| Compound | Symmetry | Case | Functional | Remark | Result |
|---|---|---|---|---|---|
| LaTaO4 (lanthanum tantalum oxide) | C2/c | - | HSE06 hybrid DFT | - | calculated band gap 5.63 eV |
| Sn2Ge3SeTe4(11-20) slab | R3m | 8.7 Å thick film | HSE06 hybrid DFT | - | surface energy 0.21 J/m2 |
| Fe6Pt2PdNi intermetallic | P4mm | - | DFT (PBEsol) | - | volume 12.5 Å³/atom |
| TiNi2Cu intermetallic | Pmmn | Zr_Ti defect, 1/8 substitution | r2SCAN+SOC | doubtful: it includes the strain energy of another functional's geometry | substitution energy 0.21 eV |